Simulation summary

r2SCAN predicts that Sr$_{5}$PtIn$_{2}$ (space group Pbam) has a states at the Fermi level of 0.51 per eV per atom. r2SCAN predicts that NpCu5Al7 (space group Imm2) has a states at the Fermi level of 0.24 per eV per atom. r2SCAN+U gives K$_{2}$TaWO$_{6}$ (space group Fm$\bar{3}$m) a computed band gap with spin-orbit coupling of 0.00 eV. HSE06 gives RbSrI2Cl (space group P4/mmm) a computed band gap of 4.58 eV. r2SCAN gives MoPt9Sn2 (space group P4/mmm) a site moments (Mo) of 1.10 μB. r2SCAN predicts that Ca$_{5}$Al$_{2}$ (space group R$\bar{3}$m) has a formation energy of -0.16 eV per atom. r2SCAN+rVV10 gives Sb-121 Moessbauer spectrometry of FrSb (space group P2$_{1}$2$_{1}$2$_{1}$) a mean isomer shift against InSb of -0.59 mm/s. r2SCAN gives LaMg$_{6}$Ag (space group R$\bar{3}$m) a resistivity times mean free path along worst axis of 20.8 ×10⁻¹⁶ Ω m². r2SCAN gives Pb3TiO6 (space group Cmc21) an electron density of states mass of 0.76 m_e, an effective density of conduction states at 300 K of 1.7e+19 per cm³, a distance to the next conduction band of 0.84 eV, a hole mass of 1.7 m_e, a hole density of states mass of 4.4 m_e and an effective density of valence states at 300 K of 2.3e+20 per cm³. r2SCAN predicts that Bi$_{2}$MgRuO$_{6}$ (space group P2$_{1}$/c) has a bulk over shear modulus of 1.67, a longitudinal sound speed of 4.85 km/s, a transverse sound speed of 2.80 km/s, a mean sound speed of 3.11 km/s, a Debye temperature of 399 K and a minimum lattice thermal conductivity of 1.1 W/(m K). r2SCAN gives Hf$_{3}$Ir$_{7}$Si$_{4}$ (space group C2/m) a states at the Fermi level of 0.37 per eV per atom. r2SCAN+rVV10 gives LiBrO4·3H2O (space group P63mc) a hole mass (along c) of 1.4 m_e.